BaSrMgSi2O7 in P21 was studied in LMBJ (remark: doubtful), where its hole effective mass (harmonic mean over directions) equals 6.364 m₀. Within optB88-vdW, cubic Hf3Pb in Pm-3m is found to have a N(E) within ~0.4 eV of EF of 1.020 states/eV per atom, a Voigt–Reuss–Hill shear modulus of 41.76 GPa, a Hill-averaged Young's modulus of 110.3 GPa, an elastic tensor component C11 of 130.4 GPa, an elastic tensor component C12 of 88.63 GPa and an elastic tensor component C44 of 66.19 GPa. A neutral H interstitial in TiV5Sb2 in P-4m2 (32-atom cell) was studied in HSEsol, where its N(E) within ~0.4 eV of EF equals 0.547 states/eV per atom. A neutral In-on-P antisite (site 5 of 5) in In2Al3P5 in Cm (30-atom cell) was studied in PBEsol+D3 (remark: doubtful: the moment doesn't fit the electron count, so bands are partly filled on this k-mesh), where its theoretical largest gap near EF equals 0.523 eV and its theoretical HOMO-LUMO energy gap ΔEHL equals 0.000 eV. Within HSE06 hybrid DFT, a (100)-cut slab of SrIr2Si2 (about 8 Å thick (on the ordered crystal's own axes), with Co for the outermost Ir) is found to have a workfunction of 3.65 eV. Within r2SCAN+rVV10, cubic ScPtNiSn(110) surface in F-43m (9.0 Å film) is found to have a workfunction of 3.94 eV. Within HSE06+D3(BJ), a neutral native antimony interstitial (Sb_i) in rhombohedral Ti2SbTe2 in R-3m (35-atom cell, from the pure elements) (remark: doubtful: it includes the strain energy of another functional's geometry) is found to have a ΔEf of 1.62 eV. Within PET-OMat-S (machine-learned potential), cubic Nb2CrMn(110) surface in Fm-3m (6.5 Å film) is found to have a surface energy γ of 2.44 J/m^2.